compound, space group, case, functional, lattice constant a [Å], lattice constant c [Å], density [g/cm³], mean distance to the nearest neighbour [Å], shortest distance from W to its first shell of neighbours [Å], longest distance from W to its first shell of neighbours [Å]
WTi4C5, #166, biaxially strained by -1.5% in the (0001) plane, DFT-PBEsol, 2.993, 37.74, 7.409, 2.131, 2.147, 2.147